DFT results

[r2SCAN] Na₆TlSr₁₈Ru₅O₃₆ (space group P3̄) (remark: the magnetic order is undecided): largest atomic magnetic moment = 1.57 μB, saturation magnetic polarisation Js = 0.06 T, E(lowest non-FM order) − E(FM) = -6 meV per magnetic atom
[HSE06 with spin-orbit coupling where it matters, at 300 K] SnSb₁₂O₂₀ (space group I23): n-type DOS effective mass md* at the HSE06 level = 0.62 mₑ
[r²SCAN+U] SrMnGe₂O₆ (space group C2/c), (110) face: ionisation energy = 5.66 eV
[r²SCAN+U with 4 eV on Co] Sr₂CoSi₂O₇ (space group P4̄2₁m), face: (1 0 1), u: Co 4: η_OER = 0.95 V, free energy change from *OH to *O = 2.18 eV, OH adsorption free energy = 1.17 eV
[r2SCAN] MgPt₂Ga₂ (space group Pmmn), neutral gallium vacancy (V_Ga), at the Ga-rich extreme: formation energy E_f = 1.54 eV
[r2SCAN] LiCu₂Si (space group Fm3̄m), (210) face: specific surface energy = 1.33 J/m^2
[r²SCAN+rVV10] Li₂HgSnSe₄ (space group Pc): shear modulus G = 13 GPa, tensile modulus = 33 GPa
[the study of adsorption in HSE06 (starting from r²SCAN's structures)] NbAs2 (space group C2/m), (20-1) surface: E_ads(H) from HSE06 = -0.18 eV, E_ads(S) from HSE06 = -0.51 eV, ΔΔE_ads(H − S) from HSE06 hybrid DFT = 0.33 eV
[r2SCAN] Fe₂Co₂NiAl (space group P3̄m1): shear modulus G = 100 GPa, tensile modulus = 254 GPa
[r²SCAN+U] CaCoSi₄O₁₀ (space group P4/ncc) (remark: the magnetic order is undecided): magnetization M = 0.19 μB/atom
[r2SCAN] ScB₃O₆ (space group Ibam), (010) face: specific surface energy = 0.54 J/m^2
[HSE06] BiInO3 (space group Pna21): calculated lowest direct bandgap = 4.25 eV, bandgap calculated with spin–orbit coupling (SOC) = 3.71 eV